compound  space group  case  method  remark  result  lab value
Ag₂TcBr₆  R-3, no. 148  -  MS-B86bl  doubtful: it includes the strain energy of another functional's geometry  formation enthalpy -0.18 eV atom⁻¹  -
Ca₂NiCuSn₄ (010) surface  Amm2, no. 38  6.5 Å slab  DFT (LDA)  -  electronic density of states near the Fermi level (within about 0.2 eV) 0.578 states/eV per atom  -
BiTaO₄ (010) surface  Cm, no. 8  3.9 Å slab  hybrid DFT (HSE06)  -  IP 7.52 eV  -
ordered SnS₁.₅Te₀.₅  P3m1, no. 156  -  r2SCAN+D3(BJ)  -  electronic density of states near the Fermi level (within about 0.4 eV) 0.196 states/eV per atom  -
Ca₄Sb₂N (100) surface  I4/mmm, no. 139  7.1 Å slab  DFT (LDA)  -  E_vac − E_F 3.62 eV  -
InAlTe3  Cmc21  -  r2SCAN+D3(BJ)  -  formation enthalpy -0.45 eV atom⁻¹  -
LaY₂Cu₂Al₇  C2/m, no. 12  neutral lanthanum antisite on the aluminum site (La_Al) (6-fold site), vs. pure elements, 36 atoms/cell  hybrid DFT (HSE06)  doubtful: it includes the strain energy of another functional's geometry  formation energy E_f 3.42 eV  -
GeSe  Imm2, no. 44  -  PET-OMat-S (machine-learned potential)  -  formation enthalpy -0.19 eV atom⁻¹  GeSe (Pnma): formation enthalpy -50.3 kJ/mol, or -0.261 eV/atom (298.15 K, fluorine combustion calorimetry)
Pt₃CuAl₂ (110) surface  P4/mmm, no. 123  8.0 Å slab  DFT (LDA)  doubtful: it includes the strain energy of another functional's geometry  E_surf 1.92 J/m2  -
Ti₃AlN₂ MAX phase  -  neutral titanium-site vacancy (V_Ti) (6-fold site), vs. pure elements, 48 atoms/cell  r2SCAN+rVV10  -  formation energy E_f 3.82 eV  -
BiInO₃  R3c, no. 161  gallium substituting for indium (Ga_In), 1 in every 8 substituted  DFT-PBEsol  -  substitution energy E_sub -0.49 eV  -
MnCo₂Sn  Fm-3m, no. 225  tungsten substituting for manganese (W_Mn), 1 in every 8 substituted  WC  -  electronic density of states near the Fermi level (within about 0.4 eV) 0.450 states/eV per atom; spin polarisation near the Fermi level 32.58 %; net magnetic moment of the simulation cell (spin only) 38.99 Bohr magnetons; largest on-site spin moment 3.300 Bohr magnetons  -